- Ca4CoO6(11-20) surface (R-3c): r2SCAN+rVV10 surface energy 1.2 J/m2
- monoclinic MoO2 (P21/c), (10-2) surface: r2SCAN surface energy 1.8 J/m2